First-principles data

Task: estimate the r2SCAN result for the (001) facet of B20 NiSi (P213) (t_film = 11.2 Å).
Answer: surface energy 0.89 J/m2

Task: estimate the revPBE result for the (001) facet of TiSiGe (P2/c) (t_film = 6.3 Å) (remark: doubtful: it includes the strain energy of another functional's geometry).
Answer: surface energy 1.48 J/m2